Simulation summary

Crystal  Space group  System  measured  Method  Remark  Result
trigonal NiSiP2  #156  (11-20) surface plane, 6.9 Å thick  -  HSE03  -  density of states within about 0.2 eV of the Fermi energy 0.409 states/eV per atom
tetragonal Ga2AgNaSe4  #82  -  -  MACE-MPA-0 (machine-learned potential)  -  θ_D from elastic constants 175.9 K
orthorhombic Zn2MoTi3  #65  -  -  N12  -  atomic volume 15 Å^3/atom
CrPd9Au2  P4/mmm  Zn substituting for Au, 1 in 4  -  DFT (r2SCAN)  not the ground state; doubtful  spin polarization near the Fermi level 19.61 %; net magnetic moment of the simulation cell (spin only) 6.941 μB
tetragonal IrRuLaB2  #119  (100) surface plane, 5.9 Å thick  -  hybrid DFT (HSE06)  doubtful  density of states within about 0.2 eV of the Fermi energy 0.384 states/eV per atom
Si6C5Ge  Pm  neutral C vacancy (site 3 of 5), 24-atom cell, from the pure elements  -  hybrid DFT (HSE06)  doubtful: it includes the strain energy of another functional's geometry  formation enthalpy 3.5 eV
tetragonal Ag2Co4NbTi  #115  -  -  DFT (PBEsol)  -  a-axis lattice constant 3.645 angstrom; unit-cell parameter c 7.789 angstrom
MoPt2Si3  Pmc21  neutral Mo interstitial, 24-atom cell  -  DFT (r2SCAN)  -  maximum displacement of a host atom from its unrelaxed position 0.359 angstrom
tetragonal MoSc2Si2  #127  -  -  DFT (LDA)  -  density of states within about 0.2 eV of the Fermi energy 0.616 states/eV per atom
tetragonal silver gallium sulfide  -  (110) surface plane, 4.0 Å thick  bulk AgGaS2 (I-42d): band gap 2.56 eV  HSE06@PBE  -  calculated energy band gap 3.6 eV
NbMo3S4Se4  P-6m2  neutral S-on-Se antisite (next to 3 Mo), 36-atom cell  -  PBEsol+DMFT  -  largest screened d-shell local moment in the paramagnetic phase 0.222 μB; largest instantaneous d-shell moment m_inst 1.747 μB
hexagonal Cu2Si  #189  (10-10) surface plane, 4.0 Å thick  -  DFT (r2SCAN)  -  mean distance to the closest neighbouring atom 2.418 angstrom; film thickness measured between the outermost atomic centers 2.247 angstrom; minimum interatomic distance 2.356 angstrom
tetragonal ordered Cd0.2Hg0.8Te  #82  Sb substitutional on Te (next to 4 Hg), 1 out of 15  -  DFT (PBEsol)  doubtful  net magnetic moment of the simulation cell (spin only) 0.277 μB; maximum spin magnetic moment on a single atom 0.032 μB
ZrTeS4  -  neutral Zr-on-Te antisite in a sheet, 36-atom cell  -  r2SCAN+D3(BJ)  -  E_vac − E_VBM 6.4 eV
KLiSO4  P63  Cl substituting for O (2-fold site), 1 in 24  -  DFT (r2SCAN)  -  net magnetic moment of the simulation cell (spin only) 1 μB; maximum spin magnetic moment on a single atom 0.172 μB
monoclinic Pd3IrGe2Si2  #6  As substitutional on Ge (site 2 of 2), 12.5% As doping  -  HSEsol  -  density of states within about 0.4 eV of the Fermi energy 0.193 states/eV per atom